Simulation summary

scalar-relativistic r2SCAN predicts that an isolated pair of neutral Rb and Tc atoms (lowest electronic state found, positive if the Tc end is positive) has a μ(R = 2.4 Å) of -6.18 D, a μ(R = 2.6 Å) of -6.16 D and a μ(R = 2.8 Å) of -6.24 D.
PBE0-D3(BJ) predicts that gaseous GaBr3(py) (py: pyridine) has a dipole moment of 8.58 D, a HOMO level of -7.69 eV, a calculated E$_{gap}$ (HOMO-LUMO) of 5.15 eV, a zero-point vibrational correction of 247.7 kJ/mol, a S° at T = 298 K of 487 J/(mol K) and an ω of the strongest IR band (harmonic) of 315 1/cm.